Computed values

ScHfNiSi2 [C2/m] was studied in r2SCAN, where its real part of the dielectric function at 633 nm equals 5.9 and its imaginary relative permittivity (2nk) at 633 nm equals 19.